Crystal	Case	Functional	Remark	Result
amorphous InGaZnO_x (In/Ga/Zn molar ratio 2/1/2)	O atom (bonded to 2 In, 1 Ga and 1 Zn at 1.91 to 2.28 Å), defect-free quenched configuration #7	r2SCAN with semicore states	such values missed their lab check; a learned potential made the glass	nuclear quadrupole coupling constant C_Q of ¹⁷O 1.76 MHz
In-Zn-O in the amorphous phase (In:Zn at. ratio 1:3)	O atom (bonded to 1 In and 3 Zn; 3.62 Å from the defect) at an O vacancy (charge +2; the missing O was bonded to 3 In and 1 Zn; nearest metals In at 2.0 Å, Zn at 2.3 Å, In at 2.4 Å, In at 2.7 Å and In at 3.5 Å)	DFT (r2SCAN)	such values missed their lab check; a learned potential made the glass; includes a lasting rearrangement of the glass	nuclear quadrupole coupling constant C_Q of ¹⁷O 4.26 MHz; EFG asymmetry parameter η 0.22
amorphous Ga-Zn oxide (Ga:Zn = 1:1)	O atom (bonded to 1 Ga and 2 Zn at 1.81 to 1.93 Å), defect-free, quenched sample 4	LAK on r2SCAN geometries	such values missed their lab check; a learned potential made the glass	nuclear quadrupole coupling constant C_Q of ¹⁷O 4.71 MHz
In-Zn-O in the amorphous phase (In:Zn at. ratio 5:1)	O atom (bonded to 3 In at 2.04 to 2.14 Å), defect-free quenched configuration #5	LAK on r2SCAN geometries	such values missed their lab check; a learned potential made the glass	nuclear quadrupole coupling constant C_Q of ¹⁷O 4.04 MHz
amorphous In-Ga-Zn oxide (In:Ga:Zn = 1:3:2)	O atom (bonded to 1 Ga and 2 Zn; 3.11 Å from the defect) at an O vacancy (charge +2; the missing O was bonded to 3 Ga; nearest metals Ga at 1.9 Å, Ga at 2.1 Å, Ga at 2.4 Å, Ga at 3.3 Å and Ga at 3.3 Å)	DFT (r2SCAN)	such values missed their lab check; a learned potential made the glass; includes a lasting rearrangement of the glass	nuclear quadrupole coupling constant C_Q of ¹⁷O 4.36 MHz; EFG asymmetry parameter η 0.42
In-Ga-O in the amorphous phase (In:Ga at. ratio 2:1)	O atom (bonded to 4 In; 2.93 Å from the defect) at interstitial H (charge -1; as H on metal; nearest metals In at 1.7 Å, In at 2.7 Å, In at 2.9 Å, In at 3.3 Å and In at 3.4 Å)	LAK on r2SCAN geometries	such values missed their lab check; a learned potential made the glass; usually not the lowest form at this charge; includes a lasting rearrangement of the glass	nuclear quadrupole coupling constant C_Q of ¹⁷O -3.26 MHz
In-Ga-O in the amorphous phase (In:Ga at. ratio 1:2)	O atom (bonded to 2 In and 2 Ga; 3.49 Å from the defect) at interstitial H (charge +1; as a hydroxyl; nearest metals Ga at 2.6 Å, Ga at 2.6 Å, Ga at 2.7 Å, Ga at 3.1 Å and In at 3.3 Å)	HSE06 on r2SCAN geometries	such values missed their lab check; a learned potential made the glass; includes a lasting rearrangement of the glass	nuclear quadrupole coupling constant C_Q of ¹⁷O 3.42 MHz
amorphous InGaZnO_x (In/Ga/Zn molar ratio 2/3/1)	O atom (neighbours Ga at 1.81 Å (which has 4 O), In at 2.14 Å (5 O), In at 2.17 Å (4 O); 3.38 Å from the defect) at an O vacancy (charge 0; the missing O was bonded to 3 In; nearest metals In at 1.8 Å, In at 2.0 Å, In at 2.5 Å, Zn at 3.4 Å and Ga at 3.5 Å)	HSE06 on r2SCAN geometries	such values missed their lab check; a learned potential made the glass	nuclear quadrupole coupling constant C_Q of ¹⁷O 4.43 MHz; EFG asymmetry parameter η 0.50
In-Zn-O in the amorphous phase (In:Zn at. ratio 1:1)	O atom (bonded to 2 In and 2 Zn; 3.09 Å from the defect) at an O vacancy holding two H (charge 0; as two H on metals; the missing O was bonded to 2 In and 2 Zn; nearest metals Zn at 2.0 Å, In at 2.1 Å, Zn at 2.5 Å, In at 2.7 Å and In at 3.4 Å)	LAK on r2SCAN geometries	such values missed their lab check; a learned potential made the glass; the structure isn't a minimum in HSE06	nuclear quadrupole coupling constant C_Q of ¹⁷O 2.78 MHz
In-Ga-O in the amorphous phase (In:Ga at. ratio 1:1)	O atom (bonded to 3 In; 3.82 Å from the defect) at an O vacancy holding one H (charge +1; as H on metal; the missing O was bonded to 1 In and 2 Ga; nearest metals Ga at 1.6 Å, In at 2.1 Å, Ga at 2.1 Å, In at 3.5 Å and Ga at 3.7 Å)	DFT (r2SCAN)	such values missed their lab check; a learned potential made the glass	nuclear quadrupole coupling constant C_Q of ¹⁷O 5.05 MHz; EFG asymmetry parameter η 0.78
Ga-Zn-O in the amorphous phase (Ga:Zn at. ratio 5:1)	O atom (bonded to 3 Ga; 2.98 Å from the defect) at interstitial H (charge -1; as H on metal; nearest metals Ga at 1.6 Å, Ga at 2.6 Å, Ga at 2.7 Å, Ga at 2.8 Å and Zn at 2.9 Å)	HSE06 on r2SCAN geometries	such values missed their lab check; a learned potential made the glass; usually not the lowest form at this charge	nuclear quadrupole coupling constant C_Q of ¹⁷O 5.90 MHz
amorphous InGaZnO_x (In/Ga/Zn molar ratio 1/3/6)	O atom (bonded to 2 Ga and 1 Zn; 3.76 Å from the defect) at interstitial H (charge -1; as a hydroxyl; nearest metals Zn at 2.4 Å, Ga at 2.4 Å, Zn at 2.5 Å, Zn at 2.6 Å and Ga at 2.6 Å)	DFT (r2SCAN)	such values missed their lab check; a learned potential made the glass; metals trap two of the electrons, and in HSE06 such forms are almost never as stable as charge +1; includes a lasting rearrangement of the glass	nuclear quadrupole coupling constant C_Q of ¹⁷O 6.04 MHz; EFG asymmetry parameter η 0.21
Ga-Zn-O in the amorphous phase (Ga:Zn at. ratio 2:1)	O atom (neighbours Ga at 1.93 Å (which has 4 O), Ga at 2.01 Å (4 O), Zn at 2.10 Å (4 O), Zn at 2.12 Å (4 O); 2.54 Å from the defect) at an O vacancy (charge +2; the missing O was bonded to 2 Ga and 1 Zn; nearest metals Ga at 2.0 Å, Ga at 2.4 Å, Zn at 2.9 Å, Ga at 3.0 Å and Zn at 3.7 Å)	DFT (r2SCAN)	such values missed their lab check; a learned potential made the glass; includes a lasting rearrangement of the glass	nuclear quadrupole coupling constant C_Q of ¹⁷O 2.40 MHz; EFG asymmetry parameter η 0.43
amorphous InGaZnO_x (In/Ga/Zn molar ratio 10/1/1)	O atom (bonded to 3 In and 1 Zn; 3.63 Å from the defect) at an O vacancy holding two H (charge +2; as one H on metal and a hydroxyl; the missing O was bonded to 2 In and 1 Ga; nearest metals Ga at 1.8 Å, In at 2.0 Å, In at 2.3 Å, In at 3.2 Å and In at 3.5 Å)	DFT (r2SCAN)	such values missed their lab check; a learned potential made the glass	nuclear quadrupole coupling constant C_Q of ¹⁷O -4.18 MHz; EFG asymmetry parameter η 0.41
amorphous In-Ga-Zn oxide (In:Ga:Zn = 1:1:2)	O atom (bonded to 1 In and 2 Ga; 2.95 Å from the defect) at an O vacancy holding one H (charge +1; as H on metal; the missing O was bonded to 1 Ga and 2 Zn; nearest metals Ga at 1.9 Å, Zn at 1.9 Å, Zn at 2.5 Å, Ga at 3.3 Å and Zn at 3.4 Å)	DFT (r2SCAN)	such values missed their lab check; a learned potential made the glass	nuclear quadrupole coupling constant C_Q of ¹⁷O 5.93 MHz; EFG asymmetry parameter η 0.20
Ga-Zn-O in the amorphous phase (Ga:Zn at. ratio 1:5)	O atom (bonded to 1 Ga and 2 Zn at 1.83 to 2.00 Å), defect-free quenched configuration #7	r2SCAN with semicore states	such values missed their lab check; a learned potential made the glass	nuclear quadrupole coupling constant C_Q of ¹⁷O -1.86 MHz
In-Zn-O in the amorphous phase (In:Zn at. ratio 2:1)	O atom (of a hydroxyl; neighbours In at 2.22 Å (which has 5 O), In at 2.30 Å (5 O), In at 2.44 Å (6 O); H at 0.975 Å; 0.98 Å from the defect) at two interstitial H from a split H2 (charge 0; as one H on metal and a hydroxyl; the metals nearest to either H are Zn at 1.7 Å, In at 2.1 Å, In at 2.6 Å, In at 2.8 Å and In at 2.9 Å)	LAK on r2SCAN geometries	such values missed their lab check; a learned potential made the glass	nuclear quadrupole coupling constant C_Q of ¹⁷O -5.48 MHz; EFG asymmetry parameter η 0.35
amorphous InGaZnO_x (In/Ga/Zn molar ratio 3/1/1)	O atom (bonded to 2 In, 1 Ga and 1 Zn; to 1 In, 1 Ga and 1 Zn without the defect; 3.69 Å from the defect) at an O vacancy holding two H (charge 0; as two H on metals; the missing O was bonded to 1 In and 2 Ga; nearest metals Ga at 2.0 Å, Ga at 2.2 Å, In at 2.7 Å, In at 3.4 Å and In at 3.6 Å)	LAK on r2SCAN geometries	such values missed their lab check; a learned potential made the glass	nuclear quadrupole coupling constant C_Q of ¹⁷O 3.78 MHz
In-Ga-O in the amorphous phase (In:Ga at. ratio 3:1)	O atom (bonded to 4 In; 2.61 Å from the defect) at an O vacancy holding two H (charge 0; as two H on metals; the missing O was bonded to 4 In; nearest metals In at 2.2 Å, In at 2.2 Å, In at 2.2 Å, In at 2.4 Å and In at 3.7 Å)	DFT (r2SCAN)	such values missed their lab check; a learned potential made the glass	nuclear quadrupole coupling constant C_Q of ¹⁷O -3.15 MHz; EFG asymmetry parameter η 0.57
amorphous In-Ga-Zn oxide (In:Ga:Zn = 3:2:1)	O atom (bonded to 2 In and 2 Ga; to 1 In and 2 Ga without the defect; 2.62 Å from the defect) at an O vacancy holding two H (charge 0; as two H on metals; the missing O was bonded to 2 In and 2 Ga; nearest metals Ga at 1.6 Å, Ga at 1.9 Å, In at 2.9 Å, In at 3.4 Å and In at 3.5 Å)	HSE06 on r2SCAN geometries	such values missed their lab check; a learned potential made the glass; includes a lasting rearrangement of the glass	nuclear quadrupole coupling constant C_Q of ¹⁷O -3.53 MHz
In-Ga-O in the amorphous phase (In:Ga at. ratio 1:5)	O atom (bonded to 2 In and 1 Ga; 3.08 Å from the defect) at an O vacancy (charge +2; the missing O was bonded to 1 In and 2 Ga; nearest metals Ga at 1.9 Å, In at 2.2 Å, Ga at 2.3 Å, Ga at 3.2 Å and Ga at 3.3 Å)	HSE06 on r2SCAN geometries	such values missed their lab check; a learned potential made the glass	nuclear quadrupole coupling constant C_Q of ¹⁷O 4.84 MHz
Ga-Zn-O in the amorphous phase (Ga:Zn at. ratio 1:2)	O atom (bonded to 2 Ga and 1 Zn; 3.28 Å from the defect) at interstitial H (charge -1; as a hydroxyl; nearest metals Ga at 2.3 Å, Zn at 2.4 Å, Zn at 2.6 Å, Zn at 2.7 Å and Zn at 3.0 Å)	LAK on r2SCAN geometries	such values missed their lab check; a learned potential made the glass; metals trap two of the electrons, and in HSE06 such forms are almost never as stable as charge +1; includes a lasting rearrangement of the glass	nuclear quadrupole coupling constant C_Q of ¹⁷O 4.32 MHz
amorphous InGaZnO4 of low density (4.75 g/cm³)	O atom (bonded to 2 In and 2 Zn; 2.70 Å from the defect) at an O vacancy holding two H (charge 0; as two H on metals; the missing O was bonded to 1 In and 3 Zn; nearest metals Zn at 1.8 Å, In at 1.9 Å, Zn at 2.0 Å, Zn at 3.2 Å and Zn at 3.2 Å)	HSE06 on r2SCAN geometries	such values missed their lab check; a learned potential made the glass; includes a lasting rearrangement of the glass	nuclear quadrupole coupling constant C_Q of ¹⁷O 2.80 MHz
amorphous Ga2O3	O atom (bonded to 3 Ga; 3.08 Å from the defect) (the higher in coupling of 2 such) at interstitial H (charge -1; as a hydroxyl; nearest metals Ga at 2.4 Å, Ga at 2.6 Å, Ga at 2.6 Å, Ga at 2.7 Å and Ga at 2.8 Å)	DFT (r2SCAN)	such values missed their lab check; a learned potential made the glass; metals trap two of the electrons; includes a lasting rearrangement of the glass	nuclear quadrupole coupling constant C_Q of ¹⁷O 4.40 MHz; EFG asymmetry parameter η 0.46
amorphous InGaZnO_x (In/Ga/Zn molar ratio 5/1/6)	O atom (of a hydroxyl; neighbours Zn at 1.99 Å (which has 4 O), Zn at 1.99 Å (4 O), In at 2.49 Å (4 O); H at 0.971 Å; 0.97 Å from the defect) at interstitial H (charge -1; as a hydroxyl; nearest metals Zn at 2.4 Å, Zn at 2.4 Å, In at 2.6 Å, In at 2.7 Å and Ga at 3.1 Å)	DFT (r2SCAN)	such values missed their lab check; a learned potential made the glass; it may ionize in a larger cell; metals trap two of the electrons, and in HSE06 such forms are almost never as stable as charge +1	nuclear quadrupole coupling constant C_Q of ¹⁷O -6.28 MHz; EFG asymmetry parameter η 0.45
In-Zn-O in the amorphous phase (In:Zn at. ratio 1:5)	O atom (bonded to 1 In and 3 Zn at 1.93 to 2.13 Å), defect-free quenched configuration #5	r2SCAN with semicore states	such values missed their lab check; a learned potential made the glass	nuclear quadrupole coupling constant C_Q of ¹⁷O -0.78 MHz
amorphous In$_{2}$O$_{3}$ (a-In$_{2}$O$_{3}$)	O atom (bonded to 4 In; 2.55 Å from the defect) at interstitial H (charge -1; as H on metal; nearest metals In at 1.7 Å, In at 2.2 Å, In at 2.6 Å, In at 2.8 Å and In at 2.9 Å)	LAK on r2SCAN geometries	such values missed their lab check; a learned potential made the glass; usually not the lowest form at this charge	nuclear quadrupole coupling constant C_Q of ¹⁷O -1.45 MHz
amorphous InGaZnO_x (In/Ga/Zn molar ratio 5/1/3)	O atom (bonded to 2 In and 1 Ga; 3.46 Å from the defect) at an O vacancy with one H 2.4 Å away (charge -1; as H on metal; the missing O was bonded to 2 In, 1 Ga and 1 Zn; the metals nearest to the vacant site are In at 1.5 Å, In at 1.8 Å, Zn at 2.6 Å, Ga at 2.9 Å and Zn at 3.7 Å)	LAK on r2SCAN geometries	such values missed their lab check; a learned potential made the glass; it may ionize in a larger cell; metals trap two of the electrons, and in HSE06 such forms are almost never as stable as charge +1	nuclear quadrupole coupling constant C_Q of ¹⁷O 5.19 MHz
amorphous InGaZnO_x (In/Ga/Zn molar ratio 2/1/3)	O atom (bonded to 2 In, 1 Ga and 1 Zn; 3.35 Å from the defect) at an O vacancy holding one H (charge -1; as H on metal; the missing O was bonded to 2 In and 2 Zn; nearest metals Zn at 1.7 Å, In at 1.8 Å, Zn at 2.0 Å, In at 2.4 Å and In at 3.5 Å)	HSE06 on r2SCAN geometries	such values missed their lab check; a learned potential made the glass; it may ionize in a larger cell; metals trap two of the electrons, and in HSE06 such forms are almost never as stable as charge +1	nuclear quadrupole coupling constant C_Q of ¹⁷O 3.32 MHz
amorphous InGaZnO_x (In/Ga/Zn molar ratio 1/4/1)	O atom (bonded to 2 Ga and 1 Zn; 3.34 Å from the defect) at an O vacancy (charge 0; the missing O was bonded to 1 In, 1 Ga and 2 Zn; nearest metals Zn at 1.7 Å, In at 1.7 Å, Zn at 1.8 Å, Ga at 2.4 Å and Ga at 3.6 Å)	HSE06 on r2SCAN geometries	such values missed their lab check; a learned potential made the glass; the sign means little, as η is near 1	nuclear quadrupole coupling constant C_Q of ¹⁷O -3.80 MHz